SrNb₃O₈ in Amm2, #38; DFT (r2SCAN); reflectance contrast between polarisations at 633 nm: 10 points; avg. imaginary dielectric constant from band-to-band transitions (800–2500 nm): 2.5; volume-normalized absorption cross-section of a small spherical particle in water, averaged over λ = 700–1350 nm: 21.2 μm² per μm³; volume-normalized absorption cross-section of a small spherical particle in water, averaged over λ = 400–700 nm: 1.8 μm² per μm³